Calculated properties

crystal, system, theory, remark, result
polar Pca2₁ HfO₂ containing Dy on 18.8% of cation sites together with compensating O-site vacancies on 4.69% of O sites, "zero stress, one Hf₂₆Dy₆O₆₁ special quasirandom structure (SQS)", DFT (PBEsol), the polar phase is strongly distorted, mean static permittivity (at fixed strain) 26.9; static permittivity along the long axis a (at fixed strain) 22.3; static permittivity along b (at fixed strain) 25.6; static permittivity along the polar axis c (at fixed strain) 32.8
Si₃₀C₁₀O₅₅H₃₀ supercell representing OSG (SiCOH) with 1 terminal methyl per 3 Si, "one NO molecule, single-cell bottleneck, ring: 12 Si + 12 O, centre to nearest atom of unperturbed glass: 1.24 Å, shortest contact: O–H 2.21 Å", r²SCAN+rVV10, "not checked against measurements; the glass is a bond-switching model; the search can miss sites where the gas takes an electron or reacts; the top is approximate, as no saddle converged", "barrier to permeation (highest point of the easiest path through the glass, relative to the free gas) 0.38 eV; barrier to diffusion (highest point of the easiest path through the glass, relative to the lowest site) 0.68 eV; zero-point correction to the barrier to permeation 0.04 eV"
elementary step CH₂C(CH)OH* + * → CHC(CH)OH* + H* on Ni(111), -, RPBE//rev-vdW-DF2, -, activation barrier from the adsorbed reactant 0.51 eV
dipolar dissociation (DD) channel e⁻ + Mg(SiH₃)Cl → [SiH₃]⁻ + [MgCl]⁺ + e⁻ (gas phase), -, PBE0-D3(BJ)//ωB97X-D3(BJ), not checked against measurements, thermochemical threshold energy at 0 K 8.95 eV
"amorphous mixed oxide of indium, gallium and zinc in the atomic proportions 1:1:4", "O atom (neighbours Ga at 1.89 Å (which has 4 O), Zn at 1.91 Å (4 O), In at 2.13 Å (5 O); 2.3 Å from the defect) at an O vacancy (charge +2; the missing O was bonded to 1 In, 1 Ga and 1 Zn; nearest metals In at 2.3 Å, Zn at 2.5 Å, Ga at 2.7 Å, In at 3.4 Å and In at 3.5 Å), convolved with a 1 eV broadening function, energies calibrated on the observed peak of ZnO", r²SCAN with half a core hole, such values missed their lab check; a learned potential made the glass, onset of the O K-edge absorption (where the cross-section reaches 0.25 Mb) 531.37 eV; centroid of the O K-edge absorption (over 528 to 548 eV) 538.87 eV; peak energy of the O K-edge absorption (1st of 5 peaks) 534.6 eV; peak energy of the O K-edge absorption (2nd of 5 peaks) 536.6 eV; peak energy of the O K-edge absorption (3rd of 5 peaks) 538.8 eV; peak energy of the O K-edge absorption (4th of 5 peaks) 544.2 eV
gaseous WFCl2, name: dichlorofluorotungsten, ωB97M-V without VV10//ωB97X-D3(BJ), not checked against measurements, mean static electronic polarizability 10.1 Å³
the gas-phase dissociative electron attachment e⁻ + Si(NMe2)3(OiPr) → Si(NMe2)3⁻ + OiPr, -, PBE0-D3(BJ)//ωB97X-D3(BJ), not checked against measurements, thermochemical threshold energy at 0 K 4.08 eV
silicon, "S(Si) defect, in the q = 0 charge state", r2SCAN meta-GGA, such values missed their lab check; the neighbour's shift is probably too high; one k-point can split like atoms by about 0.3 eV; the frozen core may make Si's shifts 10 to 20% too large, initial-state Si 2p binding-energy shift from the perfect crystal (one atom 2.4 Å from the defect's centre) 0.79 eV; initial-state Si 2p binding-energy shift from the perfect crystal (mean over 3 atoms 2.5 Å from the defect's centre) 0.56 eV; initial-state Si 2p binding-energy shift from the perfect crystal (mean over 6 atoms 3.8 Å from the defect's centre) 0.12 eV; initial-state Si 2p binding-energy shift from the perfect crystal (mean over 5 atoms 3.9 Å from the defect's centre) 0.07 eV
elementary step CFO* + * → CO* + F* on Rh(211), -, harmonic transition-state theory on optB88-vdW//rev-vdW-DF2, the same calculation in rev-vdW-DF2 missed its lab check on barriers; the saddle is mainly another motion than the bond's breaking, "log10 of the forward rate constant in s⁻¹ (200 °C) 9.4; log10 of the forward rate constant in s⁻¹ (300 °C) 10.1; log10 of the forward rate constant in s⁻¹ (400 °C) 10.5; log10 of the backward rate constant in s⁻¹ (300 °C, per site at unit coverages) -1.3"
elementary step MoOCl₄* → MoCl₄* + O* on Si-terminated MoSi₂(112) (tetragonal phase) at an initial O* coverage of 12.1 nm⁻², A = 1.24 nm², rev-vdW-DF2, "this method missed its lab check on clean surfaces' barriers; the surface itself rearranges; an adsorbed state may be short-lived; it may split as it lands; the layer has a lower arrangement that the search missed; the barrier may be too high, as the path starts above the reactants' lowest state; may include a further rebuilding of the surface", activation barrier from the adsorbed reactant 2.57 eV
gas-phase reaction e + V(O)H₃ → V(O)H₂⁺ + H + 2e with rearrangement of the fragment ion, -, r²SCAN-D4//ωB97X-D3(BJ), not checked against measurements, thermochemical threshold energy at 0 K 9.94 eV
the gas-phase reaction SiMe2(OMe)2 + NH3 → SiMe2(NH2)(OMe) + MeOH, -, PBE0-D3(BJ), not checked against measurements; the barrier from the reactants' complex may be much higher, "activation enthalpy at 298 K (one step, from separated reactants) 117.0 kJ/mol; activation entropy at 298 K and 1 bar (one step, from separated reactants) -159 J/(mol K)"